DD-r²SCAN predicts that the point defect Al(Sn) in rutile tin dioxide (spin magnetic moments of 1 and 0 μB in charge states 0 and -1, respectively) (remark: the carrier changes its orbital on the way; from an extrapolated curve; such barriers missed their lab check, and real ones can be far lower) has a classical hole trapping barrier from configuration-coordinate potential energy curves, defect charge -1 before capture of 0.01 eV.
HISS gives interstitial N in wurtzite AlN (space group P63mc) (net spin 1 μB at charge 0 and 0 μB at charge -1) (remark: such barriers missed their lab check, and real ones can be far lower) a classical hole trapping barrier from configuration-coordinate potential energy curves, defect charge -1 before capture of 1.53 eV and an activation barrier for capture of a hole at charge -1, Marcus model of 0.60 eV.
r2SCAN meta-GGA gives the (Hᵢ + O(N)) complex in beta-silicon nitride (N site in a shell of 3 Si, mean radius 1.73 Å, charge states +2 and +1 with net moments of 0 μB and 1 μB respectively) (remark: one charge is never the lowest (negative U); the pair isn't bound at some charges; the carrier changes its orbital on the way; from an extrapolated curve; such barriers missed their lab check, and real ones can be far lower) a classical barrier to electron trapping by the defect in charge state +2, from configuration-coordinate curves of 0.02 eV, a Marcus barrier for electron capture in charge state +2 of 0.02 eV and an activation barrier for capture of a hole at charge +1, Marcus model of 0.28 eV.
HSE06 hybrid DFT predicts that the point defect Au(Zn) in sphalerite zinc selenide (spin magnetic moments of 1 and 0 μB in charge states 0 and -1, respectively) (remark: from an extrapolated curve; such barriers missed their lab check, and real ones can be far lower) has a classical hole trapping barrier from configuration-coordinate potential energy curves, defect charge -1 before capture of 0.37 eV.
HISS predicts that Ti on Zn's site in zinc-blende ZnS (space group F-43m) (net spin 1 μB at charge +1 and 2 μB at charge 0) (remark: such barriers missed their lab check, and real ones can be far lower) has a classical barrier to electron trapping by the defect in charge state +1, from configuration-coordinate curves of 1.53 eV, a Marcus barrier for electron capture in charge state +1 of 1.33 eV, a classical hole trapping barrier from configuration-coordinate potential energy curves, defect charge 0 before capture of 1.32 eV and an activation barrier for capture of a hole at charge 0, Marcus model of 1.25 eV.
r2SCAN meta-GGA predicts that the (V(C) + P(Si)) complex in 4H-silicon carbide (quasi-cubic (k) C and Si sites, total magnetic moment 0 μ_B for q = +1 and 1 μ_B for q = 0, metastable configuration for q = +1) (remark: the carrier changes its orbital on the way; from an extrapolated curve; such barriers missed their lab check, and real ones can be far lower) has a classical barrier to electron trapping by the defect in charge state +1, from configuration-coordinate curves of 0.10 eV.
HSE06 hybrid DFT gives the (V(O) + Si(Hf)) complex in ordered Hf₀.₅Zr₀.₅O₂ (space group No. 7) (O site, CN = 2 Hf + 1 Zr, ⟨d⟩ = 2.11 Å, M = 1 μB (q = +1) and 0 μB (q = 0), metastable geometry for q = +1) (remark: it has rearranged away from the named sites; one charge is never the lowest (negative U); the host also self-traps holes; such barriers missed their lab check, and real ones can be far lower) a classical hole trapping barrier from configuration-coordinate potential energy curves, defect charge 0 before capture of 0.42 eV and an activation barrier for capture of a hole at charge 0, Marcus model of 0.28 eV.
HSE06 hybrid DFT gives the (V(As) + Si(As)) complex in cubic gallium arsenide (spin magnetic moments of 0 and 1 μB in charge states +2 and +1, respectively) (remark: one charge is never the lowest (negative U); such barriers missed their lab check, and real ones can be far lower) a classical hole trapping barrier from configuration-coordinate potential energy curves, defect charge +1 before capture of 0.01 eV and an activation barrier for capture of a hole at charge +1, Marcus model of 0.00 eV.
DD-r²SCAN predicts that the (Hᵢ + Cu(Zn)) complex in zincite (zinc oxide) (spin magnetic moments of 1 and 0 μB in charge states +1 and 0, respectively) (remark: such barriers missed their lab check, and real ones can be far lower) has a classical barrier to electron trapping by the defect in charge state +1, from configuration-coordinate curves of 0.01 eV, a Marcus barrier for electron capture in charge state +1 of 0.00 eV, a classical hole trapping barrier from configuration-coordinate potential energy curves, defect charge 0 before capture of 0.42 eV and an activation barrier for capture of a hole at charge 0, Marcus model of 0.45 eV.
DD-r²SCAN predicts that the (Zn(Si) + Ge(Si)) complex in c-silicon (spin magnetic moments of 1 and 0 μB in charge states -1 and -2, respectively) (remark: the carrier changes its orbital on the way; such barriers missed their lab check, and real ones can be far lower) has a classical barrier to electron trapping by the defect in charge state -1, from configuration-coordinate curves of 0.13 eV, a Marcus barrier for electron capture in charge state -1 of 0.21 eV and an activation barrier for capture of a hole at charge -2, Marcus model of 0.49 eV.
r2SCAN meta-GGA gives Ru on In's site in bixbyite In2O3 (space group Ia-3) (on the In site with 6 O neighbours at a mean 2.18 Å, net spin 2 μB at charge +1 and 1 μB at charge 0) (remark: a real capture probably passes through an excited state; one charge would lose its carrier to a band; the host also self-traps holes; from an extrapolated curve; such barriers missed their lab check, and real ones can be far lower) a classical hole trapping barrier from configuration-coordinate potential energy curves, defect charge 0 before capture of 0.86 eV and an activation barrier for capture of a hole at charge 0, Marcus model of 0.91 eV.
r2SCAN meta-GGA predicts that the point defect Pd(Zr) in monoclinic zirconia (space group No. 14) (total spin moment of 1 μB in the -1 charge state and 0 μB in the -2 charge state, with a metastable structure in the -2 charge state) (remark: a lower electronic state was found; the host also self-traps holes; such barriers missed their lab check, and real ones can be far lower) has a classical hole trapping barrier from configuration-coordinate potential energy curves, defect charge -2 before capture of 0.93 eV and an activation barrier for capture of a hole at charge -2, Marcus model of 0.86 eV.
DD-r²SCAN gives the (V(O) + Ca(Ga)) complex in β-gallium oxide (O site with 3 Ga neighbours at a mean 1.91 Å and Ga site with 6 O neighbours at a mean 2.00 Å, magnetic moment 0 μ_B at q = +1 and 1 μ_B at q = 0) (remark: one charge is never the lowest (negative U); one vibration describes it poorly; from an extrapolated curve; such barriers missed their lab check, and real ones can be far lower) a classical barrier to electron trapping by the defect in charge state +1, from configuration-coordinate curves of 0.19 eV and a Marcus barrier for electron capture in charge state +1 of 0.08 eV.
DD-r²SCAN predicts that the point defect Ni(Ti) in antiferrodistortive strontium titanate (spin magnetic moments of 0 and 1 μB in charge states 0 and -1, respectively) (remark: one charge is never the lowest (negative U); depends on the cell's size; may include a distortion of the host itself; from an extrapolated curve; such barriers missed their lab check, and real ones can be far lower) has a classical barrier to electron trapping by the defect in charge state 0, from configuration-coordinate curves of 0.46 eV.
HISS gives Ru on In's site in zinc-blende InP (space group F-43m) (net spin 1 μB at charge 0 and 2 μB at charge -1) (remark: from an extrapolated curve; such barriers missed their lab check, and real ones can be far lower) a classical barrier to electron trapping by the defect in charge state 0, from configuration-coordinate curves of 0.04 eV and a classical hole trapping barrier from configuration-coordinate potential energy curves, defect charge -1 before capture of 1.25 eV.
DD-r²SCAN gives the (Oᵢ + Oᵢ) complex in IGZO (space group No. 10) (ordered cations, spin moment of 0 μB in the +2 charge state and 1 μB in the +1 charge state, with the +2 state in a metastable geometry) (remark: a lower electronic state was found; one charge is never the lowest (negative U); the pair isn't bound at some charges; one vibration describes it poorly; from an extrapolated curve; such barriers missed their lab check, and real ones can be far lower) a classical barrier to electron trapping by the defect in charge state +2, from configuration-coordinate curves of 0.05 eV.